Calculated properties

formula & space group & method & net magnetization [Bohr magnetons per atom] \\
\hline
ZnMo$_2$O$_7$ (zinc molybdenum oxide) & P2$_1$ & r2SCAN meta-GGA & 0.0 \\
Fe$_2$AsS$_3$ & Pm & r2SCAN meta-GGA & 0.0 \\
Na$_2$MgF$_4$ (sodium magnesium fluoride) & I4/mmm & r2SCAN meta-GGA & 0.0 \\
MgZrAl$_2$ intermetallic & P4/mmm & r2SCAN meta-GGA & 0.0 \\